Calculated properties

Crystal & Space group & Theory & Field gradient Vzz (Mg) [×10²¹ V/m²] & Field gradient's asymmetry (Mg) & Quadrupole coupling size (Mg) [MHz] & Highest NQR line (Mg) [MHz] & Field gradient Vzz (Ni) [×10²¹ V/m²] & Field gradient's asymmetry (Ni) \\
\hline
Mg2NiPd9 & P4/mmm & r2SCAN & 0.04 & 0.00 & 0.206 & 0.062 & 6.23 & 0.00 \\